Simulation summary

mBEEF run on RbMgBi (space group P4/nmm), (110)-plane biaxial strain: -2.25% finished: V/N = 35 Å³ per atom
PBEsol run on NiCu (space group Pmmn) finished: V/N = 11 Å³ per atom
PBEsol run on Hf₄Cr (space group I4/m) finished: V/N = 19 Å³ per atom
r2SCAN+SOC run on ordered K₀.₅Na₀.₅BaBr₃ (space group R3) finished: V/N = 39 Å³ per atom
OFR2 run on PtTeSe (space group P3m1) finished: V/N = 22 Å³ per atom
PET-OMat-S (machine-learned potential) run on MgHgSn2As3P (space group P1) finished: V/N = 28 Å³ per atom
r2SCAN run on ordered InP₀.₅Sb₀.₅ (space group C2/m) finished: V/N = 24 Å³ per atom
MACE-MPA-0 (machine-learned potential) run on Zr3Nb2MoN6 (space group P3m1) finished: V/N = 11 Å³ per atom